Calculated properties

Cu1 Na2 S3 Sb1 (P2_1/c, #14)
functional: r2SCAN
formation enthalpy: -0.82 eV atom⁻¹